{"compound": "Cu(CH3N(CH3)CH2C(CH3)O)(dmap) adsorbed on Al/Cu-terminated θ-CuAl2(101)", "system": "dmap: 1-dimethylamino-2-propoxide", "method": "rev-vdW-DF2", "remark": "a bond is so stretched that an adsorbate may be little more than its pieces", "shortest interfacial Cu–Al bond, adsorbate Cu to surface Al [Å]": 2.48, "d_min(Cu_ads-Cu_surf) [Å]": 2.51, "shortest interfacial O–Al bond, adsorbate O to surface Al [Å]": 1.84, "shortest interfacial C–Al bond, adsorbate C to surface Al [Å]": 2.07, "shortest interfacial O–Cu bond, adsorbate O to surface Cu [Å]": 2.21, "longest C-C bond length in the adsorbate [Å]": 1.53}